Calculated properties

* CsLiPbSe2, (001) film, about 10 Å thick (on the ordered crystal's own axes): DFT (r2SCAN) electron affinity 2.07 eV
* Ti$_4$WRu$_3$ (space group P4/mmm): hybrid DFT (HSE06) (remark: doubtful: it includes the strain energy of another functional's geometry) energy of formation -0.73 eV/atom
* FeCo$_7$Pt$_8$ (space group C2/m), $\mathrm{Ir_{Co}}$ (site 4 of 4), sublattice concentration 1/21: DFT (r2SCAN) lattice constant a 8.403 Å, lattice constant b 3.802 Å, lattice constant c 13.64 Å, mean distance from the doped site to its 12 nearest neighbours 2.695 Å, change in volume per atom 0.722 %
* Ag$_2$SnTiS$_4$ (space group Pmn2$_1$): hybrid DFT (HSE06) calculated band gap 1.84 eV